Ba2BiTaO6 (R-3), +2% biaxial strain in the (0001) plane, other dimensions held by MACE-MPA-0 (machine-learned potential) => energy relative to the unstrained cell 12.22 meV/atom, mean in-plane stress, positive in tension 5.693 GPa
InCuGeSe4 (I-4), (001) biaxial strain, ε = +1% by SevenNet-0+D3(BJ) (machine-learned potential) => energy relative to the unstrained cell 0.471 meV/atom, mean in-plane stress, positive in tension 0.300 GPa
MoZr2N3 (P-3m1), -0.8% [0001] uniaxial strain by PET-OMat-S (machine-learned potential) => energy relative to the unstrained cell 0.592 meV/atom, uniaxial stress, positive in tension -2.056 GPa
NiPd3Co2Fe2 (P2/m), (001) biaxial strain, ε = -0.8% by EAM (force field) => energy relative to the unstrained cell 1.614 meV/atom, mean in-plane stress, positive in tension -2.561 GPa